ordered Ta0.5Nb0.5P (Pmm2)
functional: r²SCAN
remark: doubtful: the average over energy may be far from the value at the Fermi level itself, and can even change the other way
average DOS within approximately ±0.4 eV of the Fermi level: 0.212 states/eV per atom

bct In
functional: DFT-LDA
average DOS within approximately ±0.4 eV of the Fermi level: 0.409 states/eV per atom

ZnPt5P (P4/mmm), carbon on the phosphorus site, 1 in 4
functional: GGA-PBE
remark: doubtful
average DOS within approximately ±0.4 eV of the Fermi level: 0.477 states/eV per atom

hexagonal close-packed Zn, substitutional cadmium atom, 1 in 36
functional: r²SCAN
average DOS within approximately ±0.4 eV of the Fermi level: 0.192 states/eV per atom

MoNbN2 (Imm2)
functional: r²SCAN
average DOS within approximately ±0.4 eV of the Fermi level: 0.396 states/eV per atom

VMoS4 (P-3m1)
functional: r²SCAN
average DOS within approximately ±0.4 eV of the Fermi level: 0.146 states/eV per atom
near-E_F spin polarization: -34.23 %
highest spin moment of any atom: 0.961 μ_B

PdFe (R-3m), platinum on the iron site, 1 in 16
functional: GGA-PBE
average DOS within approximately ±0.4 eV of the Fermi level: 0.966 states/eV per atom
near-E_F spin polarization: -63.08 %
total spin magnetic moment of the cell: 48.69 μ_B
highest spin moment of any atom: 2.965 μ_B

TiSi (Cmmm)
functional: GGA-PBE
average DOS within approximately ±0.4 eV of the Fermi level: 0.582 states/eV per atom

ordered NbS1.5Se0.5 (P3m1), bromine on the selenium site, 1 in 4
functional: DFT-LDA
average DOS within approximately ±0.4 eV of the Fermi level: 0.597 states/eV per atom

GaAlPN (Pmm2), neutral Al interstitial, 32-atom cell
functional: r²SCAN
average DOS within approximately ±0.4 eV of the Fermi level: 0.106 states/eV per atom

WSiC2 (R3m)
functional: DFT-LDA
average DOS within approximately ±0.4 eV of the Fermi level: 0.421 states/eV per atom

NiFeB2 (Pmn21)
functional: r²SCAN
average DOS within approximately ±0.4 eV of the Fermi level: 0.417 states/eV per atom

Nb2Hf2CN3 (Pm), tantalum on the niobium site (next to 2 C and 4 N), 1 in 8
functional: GGA-PBEsol
average DOS within approximately ±0.4 eV of the Fermi level: 0.302 states/eV per atom

B2 YMg (Pm-3m), silver on the yttrium site, 1 in 16
functional: r²SCAN
average DOS within approximately ±0.4 eV of the Fermi level: 0.943 states/eV per atom

AlAgLi2 (F-43m)
functional: GGA-PBEsol
average DOS within approximately ±0.4 eV of the Fermi level: 0.326 states/eV per atom

Hf2Zr2C3N (R3m), neutral C vacancy (next to 6 Hf), 32-atom cell
functional: GGA-PBEsol
average DOS within approximately ±0.4 eV of the Fermi level: 0.219 states/eV per atom

Re2Sn2AsS7 (Cm), far pair
functional: DFT-LDA
average DOS within approximately ±0.4 eV of the Fermi level: 0.299 states/eV per atom

Au2Co2YAs2 (Pm)
functional: AM05
average DOS within approximately ±0.4 eV of the Fermi level: 0.751 states/eV per atom

AlNaTe2 (Amm2), bismuth on the tellurium site (4-fold site), 1 in 18
functional: PBE+D3(BJ)
average DOS within approximately ±0.4 eV of the Fermi level: 0.365 states/eV per atom

NbS2, sheet
functional: GFN1-xTB (tight binding)
average DOS within approximately ±0.4 eV of the Fermi level: 0.910 states/eV per atom

IrRu2WO8 (Cmmm), neutral vacant oxygen site (next to 1 Ir and 2 Ru), 24-atom cell
functional: GGA-PBEsol
average DOS within approximately ±0.4 eV of the Fermi level: 0.565 states/eV per atom

Ni3Co3MoTa (Amm2), titanium on the tantalum site, 1 in 4
functional: GGA-PBE
average DOS within approximately ±0.4 eV of the Fermi level: 0.793 states/eV per atom

GeSi3C3Sn (P3m1), neutral vacant carbon site (next to 1 Si), 32-atom cell
functional: vdW-DF
average DOS within approximately ±0.4 eV of the Fermi level: 0.128 states/eV per atom

TiGaAl (I-4m2), Sn substituting for Al (next to 8 Al and 4 Ti), 1 in 8
functional: GGA-PBE
average DOS within approximately ±0.4 eV of the Fermi level: 0.480 states/eV per atom